Simulation summary

| compound | space group | system | method | calculated energy band gap [eV] | observed |
|---|---|---|---|---|---|
| orthorhombic NiPtGe2 | Pmn21 | (100) surface, 7.1 Å thick film | DFT (PBEsol) | 0.00 | - |
| trigonal NbMnP2 | P-3m1 | (10-10) surface, 11.5 Å thick film | optB86b-vdW | 0.00 | - |
| rhombohedral Mo3W | R-3m | (0001) surface, 3.7 Å thick film | DFT-LDA | 0.00 | - |
| tetragonal Si3CGe2 | I-4m2 | (100) surface, 9.1 Å thick film | DFT (PBEsol) | 0.00 | - |
| orthorhombic SnPbCs2I3Cl3 | Pmmm | - | DFT (PBE) | 1.02 | - |
| tetragonal hafnium oxide | - | (100) surface, 8.9 Å thick film | DFT (PBE) | 3.24 | bulk HfO2 (phase not stated): band gap 5.93 eV |
| ilmenite CdSnO3 | R-3 | (11-20) surface, 5.5 Å film | DFT (PBE) | 1.40 | bulk CdSnO3 (ilmenite, R-3): band gap 3.07 eV |
| Ni3Fe | I4/mmm | - | DFT (PBE) | 0.00 | - |